Computed values

We ran HSE06+D3 on Ga7AlSe5S3 (P3m1) (+1.5% biaxial strain in the (0001) plane) and found that its calculated direct band gap is 1.905 eV, its energy relative to the unstrained structure is 3.882 meV atom⁻¹ and its direction-averaged in-plane stress σip (positive for tension) is 1.693 GPa.
When tetragonal In7P5As2 (#119) is calculated with r²SCAN, the calculated electronic band gap is 0.7 eV.
When tetragonal Hf2VSn (#123) is calculated with r²SCAN, the spectral reflectance at 589 nm is 47.88 %, the n(589 nm) is 3.431, the optical constant k at λ = 589 nm is 2.588, the n(193 nm) is 1.351 and the optical constant k at λ = 193 nm is 2.367.
We ran HSE06+D3 on ruthenocene (C10H10Ru) and found that its calculated electronic band gap is 5.2 eV.